{"compound": "Y4ScAg5", "space_group": "P4/mmm", "system": "(110) surface, 7.4 Å film", "method": "r2SCAN", "D(E) averaged from about 0.2 eV below to about 0.2 eV above EF [states/eV per atom]": 0.901}
{"compound": "PdAu₂Sn₂Sb₂(110) slab", "space_group": "C2/m", "system": "film 11.9 angstroms in thickness", "method": "r2SCAN", "D(E) averaged from about 0.2 eV below to about 0.2 eV above EF [states/eV per atom]": 0.351}
{"compound": "MnCo₅Zn₂(100) slab", "space_group": "I4/mmm", "system": "film 4.0 angstroms in thickness", "method": "r2SCAN", "D(E) averaged from about 0.2 eV below to about 0.2 eV above EF [states/eV per atom]": 0.559, "spin polarization near EF [%]": -38.04, "maximum local spin moment [μB]": 4.136}
{"compound": "Pt₃In(0001) slab", "space_group": "P6₃/mmc", "system": "film 11.5 angstroms in thickness", "method": "OFR2", "D(E) averaged from about 0.2 eV below to about 0.2 eV above EF [states/eV per atom]": 0.915}
{"compound": "B1 AmP(001) slab", "system": "film 8.4 angstroms in thickness", "method": "MS-B86bl", "D(E) averaged from about 0.2 eV below to about 0.2 eV above EF [states/eV per atom]": 1.525, "spin polarization near EF [%]": 99.97, "maximum local spin moment [μB]": 6.220}
{"compound": "FeIr₂Pd(112̄0) slab", "space_group": "R3̄m", "system": "film 4.0 angstroms in thickness", "method": "HSE06", "D(E) averaged from about 0.2 eV below to about 0.2 eV above EF [states/eV per atom]": 0.506, "spin polarization near EF [%]": 12.49, "maximum local spin moment [μB]": 3.482}
{"compound": "NbRhAu(100) slab", "space_group": "I4mm", "system": "film 8.4 angstroms in thickness", "method": "HSE06", "D(E) averaged from about 0.2 eV below to about 0.2 eV above EF [states/eV per atom]": 0.602}
{"compound": "Sc₃CuAl₂", "system": "film, in (101) orientation,, thickness ≈ 12 Å, indexed as {310} in the underlying cubic cell, Ga substituted for the outermost Al", "method": "r2SCAN", "D(E) averaged from about 0.2 eV below to about 0.2 eV above EF [states/eV per atom]": 0.583}
{"compound": "V₃N₂(0001) slab", "space_group": "R3̄c", "system": "film 4.7 angstroms in thickness", "method": "LDA", "D(E) averaged from about 0.2 eV below to about 0.2 eV above EF [states/eV per atom]": 1.386}
{"compound": "Hf₃TiIn(110) slab", "space_group": "Cmcm", "system": "film 8.1 angstroms in thickness", "method": "PBEsol", "D(E) averaged from about 0.2 eV below to about 0.2 eV above EF [states/eV per atom]": 1.415}
{"compound": "Ru₄Ir₄Ni", "space_group": "I4/mmm", "method": "r2SCAN", "D(E) averaged from about 0.2 eV below to about 0.2 eV above EF [states/eV per atom]": 0.839}
{"compound": "In3PAs2", "space_group": "P-3m1", "method": "MS-B86bl", "remark": "doubtful", "D(E) averaged from about 0.2 eV below to about 0.2 eV above EF [states/eV per atom]": 0.496}
{"compound": "WPt4Cu3", "space_group": "I4/mmm", "system": "(100) surface, 3.9 Å film", "method": "r2SCAN", "D(E) averaged from about 0.2 eV below to about 0.2 eV above EF [states/eV per atom]": 0.701}
{"compound": "Y₄HfN₅(110) slab", "space_group": "I4/m", "system": "film 10.7 angstroms in thickness", "method": "r2SCAN", "D(E) averaged from about 0.2 eV below to about 0.2 eV above EF [states/eV per atom]": 0.259}
{"compound": "PdSn(110) slab", "space_group": "Pnma", "system": "film 8.3 angstroms in thickness", "method": "r2SCAN+SOC", "D(E) averaged from about 0.2 eV below to about 0.2 eV above EF [states/eV per atom]": 0.444}
{"compound": "Co₄Ni", "space_group": "I4/m", "method": "MS0", "D(E) averaged from about 0.2 eV below to about 0.2 eV above EF [states/eV per atom]": 0.650, "spin polarization near EF [%]": -54.95, "maximum local spin moment [μB]": 1.756}
{"compound": "BaCuGa₃(100) slab", "space_group": "I4mm", "system": "film 8.8 angstroms in thickness", "method": "LDA", "remark": "doubtful", "D(E) averaged from about 0.2 eV below to about 0.2 eV above EF [states/eV per atom]": 0.639}
{"compound": "Y₆BSe₃S₂(010) slab", "space_group": "C2/m", "system": "film 5.9 angstroms in thickness", "method": "PBEsol", "D(E) averaged from about 0.2 eV below to about 0.2 eV above EF [states/eV per atom]": 0.500}
{"compound": "NiAu₅(100) slab", "space_group": "C2/m", "system": "film 17.5 angstroms in thickness", "method": "r2SCAN", "D(E) averaged from about 0.2 eV below to about 0.2 eV above EF [states/eV per atom]": 0.506}
{"compound": "Sc3Hf2ZrN6", "space_group": "C2/m", "system": "(010) surface, 14.3 Å film", "method": "HSEsol", "D(E) averaged from about 0.2 eV below to about 0.2 eV above EF [states/eV per atom]": 0.280}
{"compound": "TiW₂", "space_group": "I4/mmm", "method": "PBEsol", "D(E) averaged from about 0.2 eV below to about 0.2 eV above EF [states/eV per atom]": 0.945, "Fermi-surface average of vF [10⁵ m/s]": 4.456}
{"compound": "Pd₆Ag₂B(111) slab", "space_group": "Fm3̄m", "system": "film 9.3 angstroms in thickness", "method": "r2SCAN", "D(E) averaged from about 0.2 eV below to about 0.2 eV above EF [states/eV per atom]": 0.356}
{"compound": "BaAu2ZnIn", "space_group": "I-4m2", "system": "(100) surface, 6.7 Å film", "method": "vdW-DF-cx", "D(E) averaged from about 0.2 eV below to about 0.2 eV above EF [states/eV per atom]": 0.437}
{"compound": "Ni₂AuCu₈", "system": "film, in (001) orientation,, ≈11-Å-thick layer with the outermost Cu substituted by Pt, indices in the ordered crystal's lattice basis", "method": "HSE03", "D(E) averaged from about 0.2 eV below to about 0.2 eV above EF [states/eV per atom]": 0.276}
{"compound": "CuHfP2", "space_group": "P4/nmm", "system": "(101) surface, 9.9 Å film", "method": "WC", "D(E) averaged from about 0.2 eV below to about 0.2 eV above EF [states/eV per atom]": 0.441}
{"compound": "L12 CoPt₃(111) slab", "system": "film 6.6 angstroms in thickness", "method": "optB88-vdW", "D(E) averaged from about 0.2 eV below to about 0.2 eV above EF [states/eV per atom]": 1.628, "spin polarization near EF [%]": -50.67, "maximum local spin moment [μB]": 2.034}
{"compound": "Ni₈Te(001) slab", "space_group": "I4/mmm", "system": "film 7.2 angstroms in thickness", "method": "r2SCAN", "D(E) averaged from about 0.2 eV below to about 0.2 eV above EF [states/eV per atom]": 1.125, "spin polarization near EF [%]": -56.31, "maximum local spin moment [μB]": 0.642}
{"compound": "Sr4Mg5La", "space_group": "P4/mmm", "method": "MS-B86bl", "D(E) averaged from about 0.2 eV below to about 0.2 eV above EF [states/eV per atom]": 0.949}
{"compound": "Fe₄Co(001) slab", "space_group": "Fmmm", "system": "film 9.9 angstroms in thickness", "method": "r2SCAN+rVV10", "D(E) averaged from about 0.2 eV below to about 0.2 eV above EF [states/eV per atom]": 0.679, "spin polarization near EF [%]": -60.80, "maximum local spin moment [μB]": 2.937}
{"compound": "Pd₇Ni₅", "system": "film, in (100) orientation,, thickness ≈ 11 Å, Cu substituted for the outermost Ni", "method": "PBEsol", "D(E) averaged from about 0.2 eV below to about 0.2 eV above EF [states/eV per atom]": 1.526, "spin polarization near EF [%]": -65.90, "maximum local spin moment [μB]": 0.862}
{"compound": "CoPtCu(100) slab", "space_group": "I4mm", "system": "film 6.7 angstroms in thickness", "method": "HSE06", "D(E) averaged from about 0.2 eV below to about 0.2 eV above EF [states/eV per atom]": 0.268, "spin polarization near EF [%]": 4.81, "maximum local spin moment [μB]": 2.350}
{"compound": "La₆CO₅(010) slab", "space_group": "C2/m", "system": "film 16.4 angstroms in thickness", "method": "r2SCAN+D3(BJ)-ATM", "D(E) averaged from about 0.2 eV below to about 0.2 eV above EF [states/eV per atom]": 0.476}